Simulation summary

formula  space group  system  theory  remark  result
YScInN3  Cmmm  -  GGA-PBE  doubtful  hole mass (harmonic mean over directions) 0.281 m_e
AlInN4Sc2  C2/m  +1.6% uniaxial deformation along [100]  GGA-PBEsol  doubtful: the k-points may have missed a band edge, or a crossing of bands  hole mass (harmonic mean over directions) 0.636 m_e
Na4S4Sn  P-42_1c  +2% uniaxial deformation along [110], cell otherwise fixed  DFT-LDA  -  hole mass (harmonic mean over directions) 0.933 m_e; energy relative to the unstrained cell 1.222 meV/atom; uniaxial stress, positive in tension 0.916 GPa
Mg3Al2N4  C2/c  -1.2% uniaxial strain along [100]  GGA-PBE  doubtful  hole mass (harmonic mean over directions) 0.727 m_e
BaO6PbSn2  P4_2/mcm  -  GGA-PBE  -  hole mass (harmonic mean over directions) 1.450 m_e; energy relative to the I-42m order 5.466 meV/atom
BaSr2Sn3O9  P4/mmm  -  r²SCAN  -  hole mass (harmonic mean over directions) 1.470 m_e
CsCl-type CsI  Pm-3m  -  GGA-PBEsol  -  hole mass (harmonic mean over directions) 0.971 m_e
O6PtSr4  R-3c  -1% uniaxial deformation along [1-100]  GGA-PBEsol  doubtful  hole mass (harmonic mean over directions) 1.453 m_e
BrI2PbRb  P4/mmm  pressure: 2 GPa  GGA-PBE  -  hole mass (harmonic mean over directions) 0.109 m_e
FeIrO6Sr3  R-3c  -  GGA-PBE  doubtful: the gap is so narrow that the bands may be inverted  hole mass (harmonic mean over directions) 0.481 m_e
ordered Sc0.75In0.25N  Cmmm  -2% uniaxial deformation along [001]  DFT-LDA  -  hole mass (harmonic mean over directions) 0.352 m_e
Al3AsGa2P4  R3m  -  GGA-PBEsol  -  hole mass (harmonic mean over directions) 0.307 m_e
ilmenite-type MgO3Ti  -  +2% biaxial strain in (0001), no Poisson relaxation  GGA-PBE  doubtful  hole mass (harmonic mean over directions) 2.463 m_e
zinc-blende AlAs  -  -  GGA-PBE  -  hole mass (harmonic mean over directions) 0.226 m_e
F6Li2Mn  P4_2/mnm  ε_biax = -1.6% in the (001) plane  GGA-PBEsol  doubtful  hole mass (harmonic mean over directions) 6.634 m_e
Mg2Zn3O5  R-3m  at 6 GPa  GGA-PBE  -  hole mass (harmonic mean over directions) 1.201 m_e